Within transition-state theory on HSE06-D3(BJ)//r2SCAN+rVV10, the reaction O-[C4H12NSi]* + Ta(NMe2)5 → O-Ta(NMe2)4* + [C4H12NSi]NMe2 (Ta(NMe2)5 = pentakis(dimethylamido)tantalum) at a full inhibitor layer of bis(dimethylamino)dimethylsilane (bound by SiMe2(NMe2)2 + H* → SiC4H12N* + C2H7N; 0.7 per nm²) on methylated amorphous SiO2 (a model of SiOCH), with 2.8 Si-CH3 and 1.4 OH per nm² (1.45 nm² cell, gas at 10 Pa) (remark: not checked against measurements; a higher saddle may lie on the way; from a constrained structure, not a true saddle; one patch of a glass that a learned potential made; the slab may have a lower form; with estimated vibrations) is found to have a log10 of the rate constant of the reaction from the adsorbed state in s⁻¹ (250 °C) of -17.1.